CuBa2TeO6 (space group Cmc21, No. 36)
functional: r2SCAN+U
energy advantage of parallel spin alignment over the best alternative arrangement: -5 meV per magnetic atom

Ni7O8 (space group Cmmm, No. 65)
functional: r2SCAN+U
energy advantage of parallel spin alignment over the best alternative arrangement: -81 meV per magnetic atom

Pd3CuO4 (space group Pnnm, No. 58)
functional: r2SCAN+U
energy advantage of parallel spin alignment over the best alternative arrangement: -9 meV per magnetic atom

Ni2Ir2Pt (space group I4/mmm)
functional: r2SCAN meta-GGA
energy advantage of parallel spin alignment over the best alternative arrangement: -13 meV per magnetic atom

ilmenite-type MnNiO3
functional: r2SCAN+U
energy advantage of parallel spin alignment over the best alternative arrangement: -62 meV per magnetic atom

Fe6GeTe6S2 (space group C222, No. 21)
functional: r2SCAN meta-GGA
energy advantage of parallel spin alignment over the best alternative arrangement: -263 meV per magnetic atom

Al3MnSb3Se (space group R3m, No. 160)
functional: HSE06 hybrid DFT
energy advantage of parallel spin alignment over the best alternative arrangement: -23 meV per magnetic atom

V5MnO12 (space group P2/c, No. 13)
functional: r2SCAN+U
energy advantage of parallel spin alignment over the best alternative arrangement: 8 meV per magnetic atom

Mn3Mo2Ge3 (space group P63/mcm, No. 193)
functional: r2SCAN meta-GGA
energy advantage of parallel spin alignment over the best alternative arrangement: 21 meV per magnetic atom

GdB3O6 (gadolinium metaborate) (space group Cc, No. 9)
functional: r2SCAN meta-GGA
energy advantage of parallel spin alignment over the best alternative arrangement: -1 meV per magnetic atom

MnPdO4 (space group P21212)
functional: r2SCAN+U
energy advantage of parallel spin alignment over the best alternative arrangement: -16 meV per magnetic atom